We ran B2GP-PLYP-D3(BJ)//ωB97X-D3(BJ) on gaseous HCOOMe (name: methyl formate) and found that its ionization energy without geometry relaxation is 11.12 eV and its adiabatic IP is 10.72 eV.